First-principles data

B replacing one Si atom near the interface of the HfO<sub>2</sub>/Si(001) stack after H addition, top interface HfO<sub>2</sub>/Si(001), no. 1, 3.1 Å on the Si side / hybrid DFT (HSE06) (remark: one site in one model; the passivant doesn't stay bonded at the defect; its depth differs with its charge; not checked against measurements) / energy change on passivation, with atoms exchanged with H<sub>2</sub> molecules and the Fermi level at the centre of the silicon band gap (negative if energy is released) 0.10 eV
Sn on Zn's site with added H near the interface of amorphous Al2O3 on ZnO(11-20), distance from interface 1 into the ZnO: 2.3 Å / DFT (r2SCAN) (remark: one site in one model; not checked against measurements) / defect passivation energy with a reservoir of H<sub>2</sub> molecules and a mid-gap Fermi level in ZnO (negative for an exothermic reaction) -0.22 eV
B_C–H complex near the interface between SiO<sub>2</sub> and the polar faces of 4H-SiC, 6.4 Å deep in 4H-SiC, interface 1, Si-face (0001) 4H-SiC/SiO<sub>2</sub> / DFT (r2SCAN) (remark: one site in one model; not checked against measurements) / passivation energy E<sub>pass</sub> vs. H<sub>2</sub> molecules at E<sub>F</sub> = E<sub>v</sub> + E<sub>g</sub>/2 of 4H-SiC (exothermic if negative) 0.68 eV
O dangling bond (backed by one Al) with added H near the interface of amorphous Al2O3 on monolayer WSe2, depth in a-Al<sub>2</sub>O<sub>3</sub> = 1.0 Å, relative to interface 2 / HSE06+D3(BJ) (remark: one site in one model; a nearby site is lower; a lower state of another sort isn't counted; includes a wider rearrangement of the stack; the defect moves or rebonds away from this site; a lower structure may be missing; not checked against measurements) / passivation ΔE referenced to molecular H<sub>2</sub>, midgap Fermi level of single-layer WSe<sub>2</sub>, negative if exothermic -1.72 eV